Computed values

Task: estimate the r²SCAN result for an Y_Al-V_Al pair in α-Al2O3 in R-3c, rhombohedral (in the q = -3 charge state) (remark: such values missed their lab check).
Answer: O 1s binding energy shift relative to defect-free bulk in the initial-state approximation (single atom 3.0 Å from the defect centre) -2.56 eV, O 1s binding energy shift relative to defect-free bulk in the initial-state approximation (single atom 3.1 Å from the defect centre) -1.74 eV, O 1s binding energy shift relative to defect-free bulk in the initial-state approximation (single atom 3.5 Å from the defect centre) -2.31 eV, O 1s binding energy shift relative to defect-free bulk in the initial-state approximation (single atom 4.0 Å from the defect centre) -1.19 eV, O 1s binding energy shift relative to defect-free bulk in the initial-state approximation (single atom 4.1 Å from the defect centre) -2.15 eV and O 1s binding energy shift relative to defect-free bulk in the initial-state approximation (single atom 4.3 Å from the defect centre) -2.14 eV